Task: estimate the r²SCAN+rVV10 result for MoCl5 adsorbed on Si(100)-(2×1) with one Si–OH and one Si–H per dimer and all Si–OH sites along the same edge of the row (1.18 nm² supercell) (remark: a lower, reacted state exists; includes a surface proton's move).
Answer: shortest distance from the molecule's Mo to the surface's O 1.83 angstrom, shortest distance from the molecule's Cl to the surface's H 1.81 angstrom and percentage elongation of the most stretched Mo-Cl bond of the adsorbate 14 %

Task: estimate the r²SCAN+rVV10 result for MoO2Cl2 adsorbed on monoclinic HfO2(001) after amination to coverages of 3.8 nm⁻² bridging NH2 and 3.8 nm⁻² bridging OH (1.06 nm² supercell) (remark: the slab has a lower form).
Answer: shortest distance from the molecule's Mo to the surface's O 1.98 angstrom, shortest distance from the molecule's Cl to the surface's Hf 2.71 angstrom, shortest distance from the molecule's Cl to the surface's H 2.44 angstrom, percentage elongation of the most stretched Mo-Cl bond of the adsorbate 17 % and Bader net charge of the adsorbate -0.25 e